DFT results

| Crystal | Case | Functional | Net Bader charge on the adsorbate [e] | Work function change on adsorption [eV] | Highest harmonic wavenumber of the adsorbate [cm-1] |
|---|---|---|---|---|---|
| atomic H adsorbed on Rh(211) precovered with 5.6 Cl per nm² | 1.07 nm² cell | rev-vdW-DF2 | -0.10 | 0.02 | 1355 |
| CHOH adsorbed on the (10-15) face of ruthenium with an existing adlayer of 1.8 acac/nm² | 1.69 nm² cell, acac: acetylacetonate | rev-vdW-DF2 | -0.32 | -0.06 | 3349 |
| MoF6 adsorbed on Si-terminated Mo3Si(110) precovered with 8.9 Si per nm² | 1.35 nm² cell | rev-vdW-DF2 | -1.57 | 0.65 | 688 |